Simulation summary

We ran DFT (PBEsol) on Ga4N2PAs in Pm, #6 (+0.8% biaxial strain in the (010) plane) and found that its calculated band gap is 0.00 eV.
We ran MS2 on W2Nb2Si3Ge in Pmm2, #25 and found that its heat of formation is -0.09 eV per atom.
We ran DFT (PBEsol) on ordered InP0.5As0.5 in P-4m2, #115 (+2.4% biaxial strain in the (001) plane) and found that its relative change in the (001) interplanar spacing is -2.680 %.
When SnGe2SiO8 in C2/m, #12 (-1% biaxial strain in the (001) plane) is calculated with rigid-ion Morse (force field), the volume is 9.6 Å³/atom.
We ran DFT (PBE) on CSi3 in P3m1, #156 (-1.2% biaxial strain in the (0001) plane) and found that its volume is 14.7 Å³/atom.
As measured, unstrained NiO (rocksalt, Fm-3m) has a hole mass of 6 m_e. We ran DFT (PBEsol) on nickel(II) oxide in R-3m, #166 (+2.4% uniaxial strain along [0001]) (remark: doubtful) and found that its directionally averaged hole effective mass (harmonic mean) is 0.915 m_0.
We ran MACE-MPA-0 (machine-learned potential) on HfTaVSi6 in P2, #3 and found that its bulk modulus K is 189 GPa.
We ran PBEsol+D3 on ordered GaP0.25As0.75 in Pm, #6 (at 1.5 GPa) and found that its volume is 21.6 Å³/atom.